Simulation summary

When rhombohedral ruthenium gold bismuth oxide (RuAuBi2O6) in R3 is calculated with WC, the net spin moment is 0.0 μ_B/atom. We ran GGA-PBEsol on orthorhombic rubidium nickel hydride (RbNiH) in Cmcm and found that its net spin moment is 0.0 μ_B/atom. We ran LAK on tetragonal PtNi2Ga intermetallic in P4/mmm and found that its net spin moment is 0.3 μ_B/atom. When tetragonal strontium manganese germanide (SrMnGe) in P4/nmm (-2% [001] uniaxial strain) is calculated with PBEsol+SOC, the net spin moment is 0.7 μ_B/atom. When orthorhombic iron palladium boride (Fe3PdB2) in Fmm2 is calculated with GGA-PBEsol, the net spin moment is 1.0 μ_B/atom. We ran WC on cubic cobalt silicide (Co2Si) in Fm-3m (remark: doubtful) and found that its net spin moment is 0.1 μ_B/atom.